First-principles data

PBEsol predicts that Sc3GaB (space group Pm-3m) (at 6 GPa) has a density of states within about 0.2 eV of the Fermi energy of 1.169 states/eV per atom.
LDA gives Fe2Co2Ni3 (space group I4mm) a density of states within about 0.2 eV of the Fermi energy of 1.088 states/eV per atom, a spin polarization near EF of -53.64 % and a largest local magnetic moment (spin contribution) of 2.521 μ_B.
PBE gives Ga3Al2N2As3 (space group R3m) a density of states within about 0.2 eV of the Fermi energy of 0.068 states/eV per atom.
PBEsol predicts that CeRuSi (space group P4/nmm) has a density of states within about 0.2 eV of the Fermi energy of 1.655 states/eV per atom, a spin polarization near EF of 41.53 % and a largest local magnetic moment (spin contribution) of 0.317 μ_B.